DFT results

[rVV10] Sb8Se3 (R-3m): E_form = -0.1 eV per atom
[r2SCAN+rVV10] Y2Te (I4/mmm): crystal density = 6.19 g/cm^3, energy relative to the most stable decomposition products = 76 meV atom⁻¹, atomisation energy per atom = 4.73 eV per atom, density of states at the Fermi energy = 0.55 per eV per atom
[r2SCAN+U] SrCuO2(O2) (P-1): mean atomic volume = 13 A^3/atom
[r2SCAN+rVV10, from the Fermi surface] Li3Ag2 (Cmcm): average Drude plasma frequency = 5.83 eV
[G₀W₀@r2SCAN (with r2SCAN's spin-orbit coupling added)] Mg3Nb2O8 (I41/a): calculated direct QP gap (G₀W₀+SOC) = 5.95 eV, smallest vertical gap minus band gap by single-shot GW including spin-orbit effects = 0.04 eV
[r2SCAN] Ag5Zn4Al (P4/mmm): elastic shear modulus = 26 GPa, Young's modulus of elasticity = 71 GPa
[r2SCAN] CuV2O6 (P-1), (100) surface: surface energy = 0.5 J/m^2
[r2SCAN] WFeB(103) (Pnma): workfunction = 4.5 eV
[PBEsol] HfTiAl(10-11) (P6_3/mmc): surface energy = 2.1 J/m^2
[r2SCAN, from the optical spectrum] Ho3TlN (Pm-3m): Drude plasma frequency = 3.30 eV
[r2SCAN+rVV10] ZnInAsTe (R3m): crystal density = 5.63 g/cm^3, energy relative to the most stable decomposition products = 10 meV atom⁻¹, atomisation energy per atom = 2.90 eV per atom
[r2SCAN] K3V3O8 (P-3m1): E_form = -2.6 eV per atom
[Boltzmann equation in r2SCAN] molybdenum dinitride (P-6m2): off-diagonal share of the lattice thermal conductivity at 300 K from r2SCAN Boltzmann transport = 0.01 %, max/min LTC anisotropy at 300 K (DFT-r2SCAN + BTE) = 1.27, worst-direction phonon thermal conductivity kph at 300 K (Boltzmann transport, r2SCAN) = 143.19 W/mK, average phonon linewidth-to-frequency ratio at 300 K from the Boltzmann transport equation with r2SCAN = 0.20 %, κl,avg at T = 300 K (r²SCAN) = 155.85 W/mK
[r2SCAN] MgCoNi (Imma): crystal density = 5.98 g/cm^3, energy relative to the most stable decomposition products = 28 meV atom⁻¹, atomisation energy per atom = 3.75 eV per atom, density of states at the Fermi energy = 0.52 per eV per atom
[r2SCAN] D023 zirconium trialuminide: crystal density = 4.15 g/cm^3, energy relative to the most stable decomposition products = -70 meV atom⁻¹, atomisation energy per atom = 4.64 eV per atom, density of states at the Fermi energy = 0.24 per eV per atom; vs experiment: density = 4.1 g/cm³ (tetragonal)
[r2SCAN, for the best-conducting or the mean polarisation] CaScBi (P4/nmm), wavelength: 633, thickness: 10 (remark: above a zero of ε1 at 0.51 eV that is too damped to count): lowest plasmon energy for the electric field along the most conductive direction or averaged over directions = 12.71 eV